crystal  symmetry  system  method  lattice constant a [Å]  mean dopant-site bond length (CN = 6) [Å]  volume change per atom [%]
Li3TaO4  I-43m  zinc substitutional on lithium, 1 in 12  DFT-r2SCAN  8.432  2.137  0.996